Simulation summary

Task: estimate the harmonic transition-state theory on RPBE//rev-vdW-DF2 result for the reaction Ta((CH3)3CNH)(NH2)* → Ta((CH3)3CNH2)(NH)* on N-terminated ε-TaN(10-11).
Answer: log10(k$_1$/s⁻¹), forward step, T = 200 °C -1.2, log10(k$_1$/s⁻¹), forward step, T = 300 °C 1.4, log10(k$_1$/s⁻¹), forward step, T = 400 °C 3.3 and base-10 logarithm of the reverse reaction rate constant in s⁻¹ at 300 °C 2.6

Q: What does B2GP-PLYP-D3(BJ)//ωB97X-D3(BJ) give for the gas-phase dissociative electron attachment e⁻ + PPhCl2 → PPhCl⁻ + Cl (remark: not checked against measurements)?
A: The thermochemical onset at 0 K is 1.60 eV.

Task: estimate the LAK with a full core hole on r²SCAN geometries result for an O atom (neighbours Ga at 1.89 Å (which has 4 O), Ga at 1.94 Å (4 O), Zn at 2.03 Å (4 O), Zn at 2.10 Å (5 O)) in InGaZnO$_4$ in a low-density amorphous state at 5.24 g/cm³ (quenched structure 2, no defects, broadening of 1 eV, energy axis shifted so the ZnO peak matches experiment) (remark: such values missed their lab check; a learned potential made the glass).
Answer: photon energy at which the O K-edge absorption cross section first reaches 0.25 Mb 533.19 eV, spectral centroid E$_c$ of the oxygen K-edge absorption in the range 528 to 548 eV 538.65 eV, photon energy of the 1st of 2 absorption maxima at the oxygen K edge 535.8 eV and position of the 2nd of 2 oxygen K-edge absorption peaks 545.2 eV

Q: What does DFT-HSE06 give for an O vacancy near the SiO$_2$/Si$_{0.75}$Ge$_{0.25}$(001) interface, Si$_{0.75}$Ge$_{0.25}$ coherently strained to Si (2.1 Å from interface 2 in a-SiO$_2$, coordinated by 2 Si) (remark: one site in one model; one charge is only metastable; this method missed its lab check; includes rebonding)?
A: The ΔQ between the relaxed geometries of charge states +2 and 0 is 21.1 amu^½ Å.